| Crystal | Case | Functional | Remark | Result |
|---|---|---|---|---|
| alpha-SnO | molybdenum in an interstitial position | r²SCAN+rVV10 with HSE06 band edges | a lower state may be missing; this method missed its lab check | most positive stable charge 1 e; lowest stable charge state 0.00 e |
| H-covered 4H-SiC(000-1) with bilayer steps, apart from the reacting sites | reaction SiH4(g) → SiH3* + H* (dissociative adsorption) at two neighbouring atoms of a step's edge (bare Si and bare Si), 2.62 nm² simulation cell | r²SCAN+rVV10 | not checked against measurements; a structure isn't fully relaxed; its electronic state is in doubt | energy of adsorption before reaction, with negative values for bound states -0.25 eV; E_rxn (product vs. separated reactants) -2.93 eV |
| am-InGaZnO4 | Ga atom (bonded to 5 O; to 6 O without the defect; 2.26 Å from the defect) at an O vacancy holding two H (charge +2; as one H on metal and a hydroxyl; the missing O was bonded to 2 In, 1 Ga and 1 Zn; nearest metals In at 2.0 Å, Zn at 2.1 Å, Ga at 2.3 Å, In at 2.8 Å and Zn at 3.2 Å) | r2SCAN | not checked against measurements; a learned potential made the glass; without the cell's charged background, about 0.2 eV higher per unit of positive charge; with the core hole its sign may differ | initial-state contribution to the Ga 1s binding energy shift from the average over Ga atoms in the defect-free film 0.07 eV; defect-induced initial-state shift in the Ga 1s binding energy of the same atom 0.53 eV |
| the gas-phase dissociative ionization e⁻ + SnMe3Br → SnMe2Br + CH3⁺ + 2 e⁻ | - | CCSD(T)//ωB97X-D3(BJ) | not checked against measurements | minimum energy thermochemically required for the reaction at 0 K 12.77 eV |
| In-O cleavage reaction in the wet etch of In silicate by aqueous OH⁻ (model cluster In(OH)2(H2O)-OSi(OH)3) | reactants plus 3 explicit H2O, etchant conc. 1 M, hydrolysis route | ωB97M-V/SMD//B3LYP-D4 | this method missed its lab check; the change with temperature is unreliable; the metal has fewer neighbors than in many solids, so may react far more easily than its film; the metal may hold too few waters; ωB97M-V's barriers on metals are below measured ones; forms with a further bridge, which can be much lower, were left out | ΔG‡(80 °C, largest rise from reactants or any earlier minimum) 24.7 kJ/mol; log10 of the Eyring rate constant per bond (s⁻¹) at 80 °C and 1 M etchant 9.2 |
| amorphous SiO2 on (010) β-Ga2O3 | Ga atom (bonded to 5 O at 1.89 to 2.04 Å; 2.2 Å into the β-Ga2O3 from the interface) in a stack | PBEsol ΔSCF on HSE06 geometries | atoms' shifts narrowly missed their lab check; one small model of the interface | Ga 2p XPS chemical shift from the mean line in the interior of the β-Ga2O3 layer 0.42 eV; initial-state part of the Ga 2p shift (relative to the mean line inside the β-Ga2O3) 0.26 eV; final-state (screening) part of the Ga 2p shift (relative to the mean line inside the β-Ga2O3) 0.16 eV |
| gas-phase reaction Zr(MeCp)2Me(OMe) + H2O → Zr(MeCp)2Me(OH) + MeOH | - | ωB97M-V//PBE0-D3(BJ) | not checked against measurements; the saddle lies below the separated products; the barrier from the reactants' complex may be much higher | Δ‡H (one step, 298 K, from separated reactants) 10.7 kJ/mol; Gibbs free energy of activation at 298 K and 1 bar (one step, relative to separated reactants) 62 kJ/mol; Gibbs free energy of activation at 500 K and 1 bar (one step, relative to separated reactants) 97 kJ/mol; Gibbs free energy of activation at 700 K and 1 bar (one step, relative to separated reactants) 131 kJ/mol |
| reaction Ru(dmpd)* → Ru* + dmpd* on Ru(10-11) | dmpd: 2,4-dimethylpentadienyl | optB88-vdW//rev-vdW-DF2 | this method puts whole depositions too far uphill | reaction energy at infinite separation of the adsorbed species 0.02 eV |
| OH-terminated α-cristobalite SiO2(101) bearing 4.9 single Si–OH groups per square nanometer | N atom (in C12H31MoN4; bonded to 2 C and Mo; N-C 1.45 to 1.46 Å, N-Mo 1.96 Å) of the adsorbed product of the step O-H* + Mo(NtBu)2(NMe2)2 → O-Mo(NtBu)(NHtBu)(NMe2)2*, at a coverage of 0.61/nm² | r²SCAN+rVV10 | the product may have lower forms | height above the topmost non-hydrogen atom of the adsorbate-free surface 2.4 Å |
| aqueous-phase conversion of [AsO2(OH)2]⁻ to [AsO2(H3SiO4)(OH)]⁻ by H4SiO4 with release of H2O | ligand, in any protonation state: silicate | r²SCAN-D4/SMD//B3LYP-D4 with 12 explicit outer waters | not checked against measurements, and ωB97M-V/SMD's mean absolute error on binding constants is 1.8 log units | decadic logarithm of K_eq at 25 °C -2.9 |
| aqueous-phase B–F hydrolysis of [B(OH)F2–F]⁻ with H3O⁺ acting as the acid | 3 extra explicit H2O, [etchant] = 1 M, dissociative mechanism | ωB97M-V/SMD//B3LYP-D4 | this method missed its lab check; no saddle was found, so a constrained structure stands in for it | free energy of the second transition state (formation of the B–O bond) relative to the isolated reactants at 25 °C 72.7 kJ/mol |
| Pca2₁ Hf0.5Zr0.5O2 with 6.25% La on cation sites, compensated by vacancies on 1.56% of O sites | (111) thin film under -2% epitaxial strain, equal biaxial, one Hf15Zr15La2O63 SQS supercell, single-domain, Cartesian 1 along the longest lattice vector of the polar cell, 3 along +P with fluorite as the zero of polarization | PBEsol | not checked against measurements | C44 79 GPa; C55 75 GPa; C66 107 GPa |